beta-silicon nitride, C–O complex (C$_{\mathrm{Si}}$–O$_{\mathrm{N}}$), charge 0, spin 1/2, on the N site with 3 Si at a mean 1.73 Å, about Cs symmetry, nucleus: N with 1 C at 1.44 Å and 2 Si at 1.77 Å, 1.44 Å from the atom with the most spin by DD-PBE0 on HSE06 geometries (remark: the sign means little, as η is near 1) => ¹⁴N NQCC -3.01 MHz
wurtzite gallium(III) nitride (space group P6$_{3}$mc), N on the Ga site, charge -1, spin 1/2, about Cs symmetry, nucleus: N with 1 N at 1.46 Å and 3 Ga at 1.98 to 2.14 Å, 1.46 Å from the atom with the most spin, mean of 2 alike by r²SCAN on HSE06 geometries => ¹⁴N NQCC 3.60 MHz, Voronoi spin population of the atom 0.058 electrons
sinoite (disilicon dinitride oxide), Fe substitutional on Si, charge 0, spin 2, about C1 symmetry, nucleus: N with 2 Si at 1.73 Å and 1 Fe at 1.81 Å, 1.81 Å from the atom with the most spin by HSE06 (remark: the sign means little, as η is near 1) => ¹⁴N NQCC 1.97 MHz, EFG asymmetry (V$_{xx}$ − V$_{yy}$)/V$_{zz}$ 0.98
2H-aluminum nitride, Si substitutional on N, charge +2, spin 3/2, about C3v symmetry, nucleus: N with 4 Al at 1.84 to 1.90 Å, 3.39 Å from the atom with the most spin, mean of 3 alike by r²SCAN on HSE06 geometries => ¹⁴N NQCC 0.19 MHz, Voronoi spin population of the atom 0.044 electrons